Ti4Pt4Pb3Si (space group Pmm2)
functional: PBEsol
hole mass (harmonic mean over directions): 0.689 m_e
shear modulus (Hill average): 52.52 GPa
Young's modulus (Hill average): 140.4 GPa
Poisson's ratio (Hill average): 0.336
longitudinal speed of sound in a polycrystal: 4.295 km/s

NiAs-type BaO (space group P63/mmc)
functional: evGW0@PBEsol
theoretical band gap: 3.82 eV
experimental value: BaO (Fm-3m): band gap = 4.2 eV (single crystal)

V4Co4SiGe3 (space group P-43m), at 4 gigapascals
functional: r2SCAN
lowest optical phonon at the zone centre (negative if imaginary): 157.6 cm⁻¹

MgMoN2 (space group P63/mmc), +4.5% shear strain between [0001] and [11-20]
functional: r2SCAN
mean distance to the nearest neighbour: 2.094 Å
shortest distance from N to its first shell of neighbours: 2.093 Å
longest distance from N to its first shell of neighbours: 2.213 Å